## AlH(CH3) on Al/Ni-terminated NiAl(110) with 1.2 iPr-amd nm⁻² preadsorbed, 1.64 nm² cell, iPr-amd: N,N'-diisopropylacetamidinate
optB88-vdW//rev-vdW-DF2 results
remark: the same calculation in rev-vdW-DF2 missed its lab check on clean surfaces
E_form (ref. Al(s), CH4(g)): -0.68 eV

## hydroxylated α-Al2O3(0001) surface with 15.3 bridging OH groups per nm², band of the bend of OH bonded to two Al (the highest in wavenumber of 4 such; 4 modes per cell) at the reacting site after the step O-H* + MoF6 → O-MoF5* + HF, supercell cross-section 1.4 nm²
rev-vdW-DF2 results
remark: not checked against measurements; the product may have lower forms
I_IR per cell (E ⊥ surface): 34 km/mol

## hydroxylated m-HfO2(-111) surface (OH coverage: 2.3 nm⁻² terminal, 2.3 nm⁻² bridging), band of the bend of OH bonded to two Hf (the 2nd highest in wavenumber of 7 such; one mode per cell) at the reacting site before the step O-H* + O-Hf(OH)3* → (O)2Hf(OH)2* + H2O (earlier: HfCl4 binds at O-H and loses Cl as HCl, then H2O replaces the grafted group's Cl with OH, releasing HCl (three times)), supercell cross-section 1.3 nm²
rev-vdW-DF2 results
remark: such values missed their lab check in r2SCAN+rVV10
ω_harm: 962 cm-1

## monoclinic zirconia, Ca substituting for Zr (Ca_Zr), charge -1, spin 1/2, about C1 symmetry, nucleus: Zr with 7 O at 2.05 to 2.26 Å, 4.77 Å from the atom with the most spin
HSE06 hybrid DFT results
remark: this charge is never the stable one
⁹¹Zr quadrupole coupling constant C_Q: -26.2 MHz
quadrupole asymmetry parameter: 0.48
Voronoi spin population of the atom: 0.001 electrons

## AlN(10-10) with NH2 and H coadsorbed one per site on all first-layer Al and N atoms respectively, band of the rock of NH2 bonded to Al (mixed with the Al-N stretch of NH2 bonded to Al; the lower in wavenumber of 2 such; 2 modes per cell) at the reacting site before the step N-H* + N-Hf(NH2)3* → (N)2Hf(NH2)2* + NH3 (earlier: HfCl4 binds at N-H and loses Cl as HCl, then NH3 replaces the grafted group's Cl with NH2, releasing HCl (three times)), supercell cross-section 0.9 nm²
GGA-PBEsol results
remark: another conformer than in r2SCAN+rVV10
intensity-weighted average harmonic wavenumber: 682 cm-1

## 4H-silicon carbide (P63mc), Mg substituting for Si next to O substituting for C (Mg_Si–O_C), 4H host, C-sublattice h site and Si-sublattice k site, -1 charge state, spin-1/2, near-Cs symmetry
HSE06 hybrid DFT results
integrated spin density summed over all C sites: 0.27 electrons
integrated spin density summed over all Mg sites: 0.00 electrons
integrated spin density summed over all O sites: 0.03 electrons
integrated spin density summed over all Si sites: 0.70 electrons

## outward H diffusion at stepped Rh(211), Γ_H = 9.9 nm⁻² (7 atoms per cell), only the most weakly bound adatom moves, most stable site 2.15–4.3 Å deep → most stable site 0–2.15 Å deep, over-the-barrier only (no tunneling)
r2SCAN+rVV10 + harmonic transition-state theory on rescaled rev-vdW-DF2 geometries and vibrations results
remark: not checked against measurements; the slab may have a lower magnetic state
log₁₀ k (T = 200 °C, k in s⁻¹): 8.1
log₁₀ k (T = 300 °C, k in s⁻¹): 8.9
log₁₀ k (T = 400 °C, k in s⁻¹): 9.5

## Ru(CH2CHCHCH2)(PhEt) adsorbed on Ru(0001) precovered with 7.5 NH per nm², 1.59 nm² cell, PhEt: ethylbenzene
rev-vdW-DF2 results
remark: this method missed its lab check on clean surfaces; an adsorbate's ring lies on the surface, and has nearly left its metal; a bond is so stretched that an adsorbate may be little more than its pieces; the layer has a lower arrangement that the search missed
adsorption energy relative to that on the clean surface (positive = destabilized): 1.93 eV

## perovskite SrZrO3 with 1 In and 1 Nb both substituting for Zr per 8 formula units, lowest-energy configuration found, zero stress, space group P-1, pseudocubic axes with a ≤ b ≤ c
DFT-LDA results
remark: the same calculation in PBEsol on the r2SCAN+rVV10 structure missed its lab check
optical relative permittivity parallel to a: 4.68
bb component of the electronic dielectric tensor: 4.71
ε_∞ along c: 4.71

## α-cristobalite SiO2(101) with a single-silanol density of 4.9 nm⁻², band of the bend of OH bonded to Si (mixed with the Si-O stretch of OH bonded to Si; motion of the slab's own bonds; the higher in wavenumber of 2 such; one mode per cell) at the reacting site after the step O-HfCl3* + H2O2 → O-HfCl2(OOH)* + HCl (earlier: HfCl4 binds at O-H and loses Cl as HCl), supercell cross-section 1.6 nm²
rev-vdW-DF2 results
remark: such values missed their lab check in r2SCAN+rVV10; the product may have lower forms
ω_harm: 951 cm-1

## monoclinic gallium oxide, S substituting for O next to S substituting for O (S_O–S_O), charge +1, spin 1/2, on the O site with 3 Ga at a mean 1.91 Å and the O site with 3 Ga at a mean 1.91 Å, about Ci symmetry, nucleus: O with 3 Ga at 1.84 to 1.95 Å, 3.14 Å from the atom with the most spin, mean of 2 alike
DD-PBE0 on HSE06 geometries results
remark: this charge is never the stable one
¹⁷O A_iso: -7.15 MHz
axial component of the ¹⁷O hyperfine tensor, (A∥ − A_iso)/2: -2.35 MHz
eQV_zz/h at the ¹⁷O nucleus: 5.34 MHz
Voronoi spin population of the atom: 0.013 electrons

## rock-salt magnesium oxide, Al substituting for Mg next to Ti substituting for Mg (Al_Mg–Ti_Mg), charge +1, S = 1, approximately C2v symmetry
PBEsol on HSE06 geometries results
integrated spin density summed over all Al sites: 0.01 electrons
integrated spin density summed over all Mg sites: 0.12 electrons
integrated spin density summed over all O sites: 0.31 electrons
integrated spin density summed over all Ti sites: 1.56 electrons